With DFT (PBEsol), we obtain for hexagonal close-packed Zn a density of states within about 0.2 eV of the Fermi level of 0.195 states/eV per atom.